HSE06 on r2SCAN geometries predicts that an O atom (neighbours Ga at 1.79 Å (which has 3 O), Zn at 1.91 Å (4 O), In at 2.15 Å (5 O); 2.91 Å from the defect) at an O vacancy with one H 3.8 Å away (charge 0; as H on metal; the missing O was bonded to 2 In and 1 Zn; the metals nearest to the vacant site are Zn at 1.6 Å, Ga at 1.8 Å, Zn at 2.2 Å, Zn at 3.1 Å and In at 3.1 Å) in amorphous oxide with a metal composition of In:Ga:Zn = 2:1:2 (remark: not checked against measurements; a learned potential made the glass; this form is never the stable one in HSE06) has a ¹⁷O isotropic hfcc of -42.7 MHz, a smallest-magnitude principal component of the oxygen-17 hyperfine interaction of -30.0 MHz, a ¹⁷O hyperfine principal value (intermediate in magnitude) of -30.1 MHz and an oxygen-17 principal hyperfine parameter A of largest magnitude of -68.1 MHz. LAK on r2SCAN geometries predicts that an O atom (neighbours Zn at 1.92 Å (which has 4 O), In at 2.05 Å (5 O), In at 2.13 Å (6 O); 3.24 Å from the defect) at an O vacancy holding one H (charge 0; as H on metal; the missing O was bonded to 1 In, 1 Ga and 2 Zn; nearest metals Ga at 2.0 Å, In at 2.1 Å, Zn at 2.1 Å, Ga at 2.9 Å and Zn at 3.3 Å) in amorphous InGaZnO4 (cooled at 3 K/ps) (remark: not checked against measurements; a learned potential made the glass; this form is never the stable one in HSE06) has a ¹⁷O isotropic hfcc of -39.2 MHz, a smallest-magnitude principal component of the oxygen-17 hyperfine interaction of -24.1 MHz, a ¹⁷O hyperfine principal value (intermediate in magnitude) of -24.6 MHz and an oxygen-17 principal hyperfine parameter A of largest magnitude of -68.9 MHz. HSE06 on r2SCAN geometries gives an O atom (neighbours Ga at 1.86 Å (which has 4 O), Ga at 1.99 Å (3 O), Ga at 2.15 Å (5 O), Ga at 2.20 Å (5 O); 3.99 Å from the defect) at an O vacancy holding one H (charge 0; as H on metal; the missing O was bonded to 2 Ga and 1 Zn; nearest metals Ga at 1.6 Å, Zn at 2.1 Å, Ga at 2.8 Å, Ga at 3.1 Å and Ga at 3.2 Å) in amorphous gallium zinc oxide with an atomic Ga:Zn ratio of 5:1 (remark: not checked against measurements; a learned potential made the glass; this form is never the stable one in HSE06) a ¹⁷O isotropic hfcc of -88.0 MHz, a smallest-magnitude principal component of the oxygen-17 hyperfine interaction of -78.0 MHz, a ¹⁷O hyperfine principal value (intermediate in magnitude) of -78.0 MHz and an oxygen-17 principal hyperfine parameter A of largest magnitude of -108 MHz. LAK on r2SCAN geometries predicts that an O atom (neighbours Ga at 1.81 Å (which has 4 O), Ga at 1.82 Å (3 O); 3.04 Å from the defect) at an O vacancy with one H 3.6 Å away (charge 0; as H on metal; the missing O was bonded to 1 Ga and 3 Zn; the metals nearest to the vacant site are Zn at 1.4 Å, Ga at 1.8 Å, Ga at 3.2 Å, Zn at 3.4 Å and Ga at 3.6 Å) in amorphous oxide with a metal composition of In:Ga:Zn = 1:3:2 (remark: not checked against measurements; a learned potential made the glass; this form is never the stable one in HSE06) has a ¹⁷O isotropic hfcc of -15.0 MHz, a smallest-magnitude principal component of the oxygen-17 hyperfine interaction of -5.0 MHz, a ¹⁷O hyperfine principal value (intermediate in magnitude) of -5.1 MHz and an oxygen-17 principal hyperfine parameter A of largest magnitude of -34.9 MHz.